When MgWO4 [C2/c] is calculated with r2SCAN+rVV10, the stiffness coefficient c46 is -3.2 GPa.
When Ba3SrSi2O8 [P-3m1] is calculated with r²SCAN, the stiffness coefficient c11 is 138 GPa, the stiffness coefficient c12 is 51.8 GPa, the stiffness coefficient c13 is 52.1 GPa, the stiffness coefficient c33 is 147 GPa, the stiffness coefficient c44 is 45.7 GPa and the stiffness coefficient c14 is -18.1 GPa.
We ran r²SCAN on BaLa(BO3)2 [R-3] and found that its stiffness coefficient c15 is -4.2 GPa.
When T-YTaO4 [I41/a] is calculated with r²SCAN (remark: elastically unstable), the stiffness coefficient c16 is -71.0 GPa.
When Mn4FeO8 [C2/m] is calculated with r2SCAN+U, the stiffness coefficient c46 is 1.7 GPa.
We ran r²SCAN on Ti5CoGa4 [P4/mmm] and found that its stiffness coefficient c11 is 204 GPa, its stiffness coefficient c12 is 73.4 GPa, its stiffness coefficient c13 is 105 GPa, its stiffness coefficient c33 is 196 GPa, its stiffness coefficient c44 is 94.5 GPa and its stiffness coefficient c66 is 70.0 GPa.
We ran r²SCAN on TiW3B4 [Pmm2] and found that its stiffness coefficient c11 is 623 GPa, its stiffness coefficient c12 is 194 GPa, its stiffness coefficient c13 is 171 GPa, its stiffness coefficient c22 is 548 GPa, its stiffness coefficient c23 is 213 GPa and its stiffness coefficient c33 is 605 GPa.
We ran r²SCAN on LaPtGa [Pnma] and found that its stiffness coefficient c44 is 40.0 GPa, its stiffness coefficient c55 is 19.5 GPa and its stiffness coefficient c66 is 24.9 GPa.
When HfTaMo [Imma] is calculated with r²SCAN, the stiffness coefficient c11 is 291 GPa, the stiffness coefficient c12 is 127 GPa, the stiffness coefficient c13 is 154 GPa, the stiffness coefficient c22 is 256 GPa, the stiffness coefficient c23 is 148 GPa and the stiffness coefficient c33 is 265 GPa.
We ran r²SCAN on IrPd2Al4 [Cmmm] and found that its stiffness coefficient c11 is 241 GPa, its stiffness coefficient c12 is 128 GPa, its stiffness coefficient c13 is 123 GPa, its stiffness coefficient c22 is 298 GPa, its stiffness coefficient c23 is 90.7 GPa and its stiffness coefficient c33 is 257 GPa.
When MoMn3B4 [Pm] is calculated with r²SCAN, the stiffness coefficient c46 is -13.4 GPa.
We ran r²SCAN on ErMoB3 [P21/m] and found that its stiffness coefficient c11 is 417 GPa, its stiffness coefficient c12 is 70.5 GPa, its stiffness coefficient c13 is 122 GPa, its stiffness coefficient c22 is 500 GPa, its stiffness coefficient c23 is 96.5 GPa and its stiffness coefficient c33 is 397 GPa.